RPBE ΔSCF on r²SCAN+rVV10 geometries run on Ir(111)-(2×2) with 0.25 ML of O in fcc sites, surface Ir atom (bonded to 9 Ir, and to Cl and Mo of the adsorbate; 1.1 Å below the adsorbate-free surface's top heavy atom) beside reacted MoCl5 (split into Cl4Mo (on Ir and O) and Cl (on Ir)), coverage 0.98 × 10¹⁴ cm⁻² (remark: its lab check passed, but had no case like this; other products may be lower) finished: BE(Ir 4f7/2) relative to the Fermi edge with single-line experimental calibration = 60.48 eV, Ir 4f7/2 binding energy shift relative to the substrate peak = -0.33 eV